DFT results

Crystal & System & Method & Remark & Axial ¹⁹⁵Pt hyperfine coupling b (A∥ = a + 2b) [MHz] \\
\hline
zinc-blende SiGe & platinum substituting for silicon, an ordered alloy, charge +1, spin 1/2, about C3v symmetry, nucleus: Pt with 4 Ge at 2.42 to 2.43 Å, part of the defect and with the most spin & DD-PBE0 on HSE06 geometries & transition-metal guests' couplings missed their lab check; sensitive to the k-mesh; the orbital term is left out, and may be large & 225 \\